First-principles data

[MACE-MPA-0 (machine-learned potential)] cubic InNbCu4 (space group F-43m, #216): lowest zone-centre optic mode frequency (negative when imaginary) = 70.74 cm^-1
[HSE] tetragonal Hf2Ti2O (space group P4/mmm, #123), +2% uniaxial strain along [110]: lowest zone-centre optic mode frequency (negative when imaginary) = 113.8 cm^-1
[PET-MAD-S 1.6 (machine-learned potential)] Ba2F5 (space group Ibam): lowest zone-centre optic mode frequency (negative when imaginary) = 70.40 cm^-1
[GGA-PBEsol] Ba2LaNbO6 (space group I4/m): lowest zone-centre optic mode frequency (negative when imaginary) = -45.38 cm^-1
[GGA-PBEsol] hexagonal Y4C2SSe (space group P-6m2, #187): lowest zone-centre optic mode frequency (negative when imaginary) = 67.17 cm^-1
[GGA-PBEsol] cubic MnPd2Pb (space group Fm-3m, #225), +2.4% biaxial strain in the (001) plane: lowest zone-centre optic mode frequency (negative when imaginary) = 89.93 cm^-1
[r²SCAN] orthorhombic Ca2Mg2AsSe2Cl (space group Imm2, #44): lowest zone-centre optic mode frequency (negative when imaginary) = -39.42 cm^-1, direction-averaged optical dielectric constant = 5.649, directionally averaged long-wavelength refractive index = 2.377
[GGA-PBEsol] trigonal TiAgAl3 (space group P3m1, #156): lowest zone-centre optic mode frequency (negative when imaginary) = 123.6 cm^-1
[r²SCAN+rVV10] orthorhombic boron nitride (space group Fmm2, #42), +6.75% shear strain between [001] and [100]: lowest zone-centre optic mode frequency (negative when imaginary) = 765.9 cm^-1
[CHGNet 0.3.0 (machine-learned potential)] monoclinic indium niobate (space group P2/c, #13), at 4 GPa: lowest zone-centre optic mode frequency (negative when imaginary) = 101.7 cm^-1
[r²SCAN] Ag2Ga2SeSTe2 (space group C2), -0.5% biaxial strain in the (001) plane: lowest zone-centre optic mode frequency (negative when imaginary) = 23.47 cm^-1
[PET-MAD-S 1.6 (machine-learned potential)] tetragonal PbGe2SSeTe (space group I4mm, #107), on the lattice of Sn2PbSSeTe: lowest zone-centre optic mode frequency (negative when imaginary) = -137.3 cm^-1
[r²SCAN] PdCu2Sn4 (space group R-3m): lowest zone-centre optic mode frequency (negative when imaginary) = 58.34 cm^-1
[r²SCAN] tetragonal Rh5Pt (space group P4/mmm, #123): lowest zone-centre optic mode frequency (negative when imaginary) = 84.27 cm^-1
[r²SCAN] rhombohedral Pb3ZnSTe3 (space group R3m, #160), on the lattice of Hg3ZnSTe3: lowest zone-centre optic mode frequency (negative when imaginary) = -55.88 cm^-1
[r²SCAN] orthorhombic TaNbGe (space group Fmmm, #69): lowest zone-centre optic mode frequency (negative when imaginary) = 75.70 cm^-1
[DFT-LDA] WC-type zirconium monotelluride, +1.5% uniaxial strain along [11-20]: lowest zone-centre optic mode frequency (negative when imaginary) = 210.5 cm^-1
[r²SCAN] L10 NiPd (space group P4/mmm): lowest zone-centre optic mode frequency (negative when imaginary) = 178.9 cm^-1
[r²SCAN+D3(BJ)] SnCl3 (space group C2/m), at 4 GPa (remark: doubtful: the cells may differ in a second way, such as a distortion that only some of them made, so their differences needn't come from the stated change): lowest zone-centre optic mode frequency (negative when imaginary) = 27.25 cm^-1
[r²SCAN] tetragonal Ca4Mg (space group I4/m, #87): lowest zone-centre optic mode frequency (negative when imaginary) = 85.91 cm^-1
[HSE] tetragonal FeCo2AlC (space group P4/mmm, #123), -2% biaxial strain in the (100) plane (remark: doubtful: the reference from which the result counts may be unsound): lowest zone-centre optic mode frequency (negative when imaginary) = 48.78 cm^-1
[r²SCAN] tetragonal Y2SiMoO8 (space group I-4, #82), on the lattice of Y2GeMoO8: lowest zone-centre optic mode frequency (negative when imaginary) = 96.23 cm^-1
[r²SCAN] cubic Co2GaGe (space group Fm-3m, #225), +3% biaxial strain in the (001) plane: lowest zone-centre optic mode frequency (negative when imaginary) = 157.9 cm^-1
[r²SCAN] Al2CO (space group P-4m2): lowest zone-centre optic mode frequency (negative when imaginary) = 310.0 cm^-1, κ_l,avg (300 K) = 54.06 W/m-K, basal-plane (⊥ c) lattice thermal conductivity at T = 300 K = 61.57 W/m-K, lattice thermal conductivity κ_L along c at 300 K = 39.04 W/m-K, direction-averaged lattice contribution to the thermal conductivity at 300 K with every element isotopically pure = 54.18 W/m-K